| compound | space group | method | result |
|---|---|---|---|
| sodium silver gadolinium bromide Na2AgGdBr6 | R-3, rhombohedral | r²SCAN+rVV10 | density 4.49 g/cm3; E_hull (compound itself excluded from the hull) 26 meV per atom; cohesive energy 3.49 eV per atom |
| defect chalcopyrite CoGa2S4 | - | r²SCAN+rVV10 | magnetic moment 0.00 μB per atom |